DFT results

PET-OMat-S (machine-learned potential) predicts that a two-dimensional structure of SbP (antimony monophosphide) (+4.5% equibiaxial in-plane strain) has an E(ε) − E(0) of 27.75 meV/atom and an average in-plane stress (tensile positive) of 1.811 N/m.

PET-OMat-S (machine-learned potential) predicts that Li2FeO3 (C2/m) (-2% biaxial strain in the (001) plane) has an E(ε) − E(0) of 6.227 meV/atom and a half-trace of the in-plane stress tensor (compression negative) of -5.834 GPa.

EAM (force field) gives Fe4Co3Ni (I4/mmm, #139) (ε_biax = +2.4% in the (100) plane, all other strains zero) an E(ε) − E(0) of 15.62 meV/atom and a half-trace of the in-plane stress tensor (compression negative) of 8.655 GPa.

non-SCC DFTB (tight binding) predicts that coesite (SiO2) (C2/c) (-3% biaxial strain in the (001) plane) has an E(ε) − E(0) of 11.30 meV/atom and a half-trace of the in-plane stress tensor (compression negative) of -5.651 GPa.